Task: estimate the VASP (PBEsol) result for zinc-doped GaSb with a dopant concentration of 10^19.35 cm⁻³, annealed at 450 °C after growth at 625 °C, an anion share of 0.72 and a hydrogen partial pressure of 10^−2 bar (remark: in holes, at the solubility limit).
Answer: log10 of the doping limit per cm³ 20.70

Task: estimate the HSE (33% exact exchange) defect energies in mass action result for GaSb, doped with 10^19 cm⁻³ Cd, grown at 400 °C with anion share 0.8 (remark: in holes, at the solubility limit).
Answer: log10 of the doping limit per cm³ 19.53

Task: estimate the VASP (PBEsol) result for CuGaS2 containing 10^20 Zn atoms/cm³, grown at 950 °C, anion richness 1 (0 = anion-poor, 1 = anion-rich) and copper share 1 (remark: in holes, at the solubility limit).
Answer: log10 of the doping limit per cm³ 21.01

Task: estimate the VASP (PBEsol with hybrid band edges) result for BP with 40% BAs, doped with 10^16.8 cm⁻³ Ge, grown at 850 °C with anion share 0 and 10^−3 bar of hydrogen, annealed at 575 °C (remark: in holes, at the solubility limit).
Answer: log10 of the doping limit per cm³ 17.24

Q: What does VASP (PBEsol with hybrid band edges) give for WSe2, doped with 10^19.9 cm⁻³ Nb, grown at 500 °C with anion share 0.6 (remark: in holes, at the solubility limit)?
A: The log10 of the doping limit per cm³ is 19.84.

Task: estimate the VASP (PBEsol with hybrid band edges) result for beryllium-doped GaAs with a dopant concentration of 10^20.55 cm⁻³, annealed at 550 °C after growth at 1000 °C, an anion share of 0.75 and a hydrogen partial pressure of 10^−1 bar (remark: in holes, at the solubility limit).
Answer: log10 of the doping limit per cm³ 20.33

Q: What does HSE (33% exact exchange) defect energies in mass action give for Zn-doped GaAs (10^20.45 cm⁻³) grown at 900 °C with an anion share of 0.65 (remark: in holes, at the solubility limit)?
A: The log10 of the doping limit per cm³ is 20.18.

Task: estimate the DFT code (r²SCAN) result for Ge:Ga (N_Ga = 10^19.75 cm⁻³, T_growth = 900 °C) (remark: in holes, at the solubility limit).
Answer: log10 of the doping limit per cm³ 20.94

Q: What does our DFT code (r²SCAN) give for Na-doped SnSe (10^19 cm⁻³) grown at 700 °C with an anion share of 1 (remark: in holes, at the solubility limit)?
A: The log10 of the doping limit per cm³ is 20.68.

Task: estimate the VASP (PBEsol) result for (Cd, O)-codoped GaAs (10^16.1 and 10^17.2 cm⁻³, respectively) grown at 875 °C and an anion share of 0.5 (remark: in holes, at the solubility limit).
Answer: log10 of the doping limit per cm³ 19.82

Task: estimate the DFT code (r²SCAN) result for scandium-doped 4H-SiC with a doping concentration of 10^17 cm⁻³, grown at 1425 °C and anion share 0.8 (remark: in holes, at the solubility limit).
Answer: log10 of the doping limit per cm³ 14.47

Q: What does VASP (PBEsol with hybrid band edges) give for AlAs containing 20% GaAs, grown at 900 °C at an anion share of 0.85 and doped with cadmium (10^19 cm⁻³) and tellurium (10^18.7 cm⁻³) (remark: in holes, at the solubility limit)?
A: The log10 of the doping limit per cm³ is 17.94.

Q: What does our DFT code (r²SCAN) give for gallium-doped 4H-SiC with a doping concentration of 10^18 cm⁻³, grown at 1900 °C and anion share 0.8 (remark: in holes, at the solubility limit)?
A: The log10 of the doping limit per cm³ is 18.68.

Q: What does VASP (PBEsol with hybrid band edges) give for a solid solution of 7 mol% AlAs in AlSb, Zn-doped at a level of 10^19 cm⁻³, after growth at 900 °C with anion share 0.7 (remark: in holes, at the solubility limit)?
A: The log10 of the doping limit per cm³ is 19.95.

Task: estimate the HSE06 defect energies in mass action result for GaSe, doped with 10^18.1 cm⁻³ Cd, grown at 700 °C with anion share 1 (remark: in holes, at the solubility limit).
Answer: log10 of the doping limit per cm³ 15.49

Task: estimate the VASP (PBEsol) result for as-grown diamond (C) with 10^19 cm⁻³ B doping (growth temperature 1700 °C) (remark: in holes, at the solubility limit).
Answer: log10 of the doping limit per cm³ 20.32

Q: What does our DFT code (r²SCAN) give for a solid solution of 20 mol% GaAs in GaP, Be-doped at a level of 10^18.95 cm⁻³, after growth at 1000 °C with anion share 0.45 (remark: in holes, at the solubility limit)?
A: The log10 of the doping limit per cm³ is 20.39.

Task: estimate the VASP (PBEsol with hybrid band edges) result for Si:Ga (N_Ga = 10^19.84 cm⁻³, T_growth = 880 °C) (remark: in holes, at the solubility limit).
Answer: log10 of the doping limit per cm³ 19.42

Task: estimate the DFT code (r²SCAN) result for Ta-doped WS2 (10^19.8 cm⁻³) grown at 650 °C with an anion share of 0.3 (remark: in holes, at the solubility limit).
Answer: log10 of the doping limit per cm³ 20.48

Task: estimate the VASP (PBEsol with hybrid band edges) result for Ag-doped CdTe (10^19.5 cm⁻³) grown at 900 °C with an anion share of 1 (remark: in holes, at the solubility limit).
Answer: log10 of the doping limit per cm³ 18.67

Q: What does VASP (PBEsol) give for 4H-SiC, doped with 10^20 cm⁻³ Al, grown at 1800 °C with anion share 0.5 and 10^−1 bar of hydrogen, annealed at 1200 °C (remark: hydrogen from H2 or its compound with the anion, whichever gives it the lower chemical potential; in holes, at the solubility limit)?
A: The log10 of the doping limit per cm³ is 19.93.

Q: What does VASP (PBEsol with hybrid band edges) give for 4H-SiC with aluminum and germanium doping concentrations of 10^20.5 and 10^19.8 cm^-3, respectively, grown at 2075 °C and anion share 0.9 (remark: in holes, at the solubility limit)?
A: The log10 of the doping limit per cm³ is 17.83.

Q: What does VASP (PBEsol with hybrid band edges) give for Ge_(1−x)Si_x (x = 37%) doped with 10^19.95 cm⁻³ Ga and grown at 650 °C (remark: in holes, at the solubility limit)?
A: The log10 of the doping limit per cm³ is 20.00.

Q: What does VASP (PBEsol) give for Ge with 50% Si, doped with 10^18.7 cm⁻³ Ga, grown at 900 °C (remark: in holes, at the solubility limit)?
A: The log10 of the doping limit per cm³ is 20.68.